r2SCAN + spin-orbit coupling predicts that ZrMn2Ni9 [P4/mmm] has a magnetic anisotropy energy density of -0.16 MJ/m³ and a magnetic anisotropy ΔE of -0.024 meV per magnetic atom.
r2SCAN + spin-orbit coupling predicts that MnPt15In4 [P4/mmm] has a magnetic anisotropy energy density of -0.67 MJ/m³ and a magnetic anisotropy ΔE of -1.3 meV per magnetic atom.
r2SCAN + spin-orbit coupling gives CrNi2Zn [P4/mmm] a magnetic anisotropy energy density of 0.21 MJ/m³ and a magnetic anisotropy ΔE of 0.061 meV per magnetic atom.
r2SCAN + spin-orbit coupling gives FrFeSe2 [C2/c] a magnetic anisotropy energy density of 0.028 MJ/m³ and a magnetic anisotropy ΔE of 0.023 meV per magnetic atom.
r2SCAN + spin-orbit coupling gives CoIr3 [P-6m2] a magnetic anisotropy energy density of 3.13 MJ/m³ and a magnetic anisotropy ΔE of 1.1 meV per magnetic atom.
r2SCAN + spin-orbit coupling predicts that Ru2CrGa [Fm-3m] has a magnetic anisotropy energy density of 2.66 MJ/m³ and a magnetic anisotropy ΔE of 0.88 meV per magnetic atom.
r2SCAN + spin-orbit coupling gives SrMnF4 [Cmc2_1] a magnetic anisotropy energy density of 0.0048 MJ/m³ and a magnetic anisotropy ΔE of 0.0026 meV per magnetic atom.
r2SCAN + spin-orbit coupling gives TlGdSe2 [R-3m] a magnetic anisotropy energy density of 0.13 MJ/m³ and a magnetic anisotropy ΔE of 0.097 meV per magnetic atom.
r2SCAN + spin-orbit coupling gives MnFe6Co [R-3m] a magnetic anisotropy energy density of -0.22 MJ/m³ and a magnetic anisotropy ΔE of -0.016 meV per magnetic atom.
r2SCAN + spin-orbit coupling predicts that TiTa3Fe4 [P4/mmm] has a magnetic anisotropy energy density of 0.27 MJ/m³, a magnetic anisotropy ΔE of 0.048 meV per magnetic atom, a magnetocrystalline anisotropy field μ₀H_A of 2.2 T, a κ (magnetic hardness) of 1.88 and a theoretical limit of the magnetic energy product (BH)_max of 19 kJ/m³.
r2SCAN + spin-orbit coupling predicts that CrGeS3 [P2_1/m] has a magnetic anisotropy energy density of 0.038 MJ/m³ and a magnetic anisotropy ΔE of 0.022 meV per magnetic atom.
r2SCAN + spin-orbit coupling predicts that TiNi9In2 [P4/mmm] has a magnetic anisotropy energy density of -0.043 MJ/m³ and a magnetic anisotropy ΔE of -0.0043 meV per magnetic atom.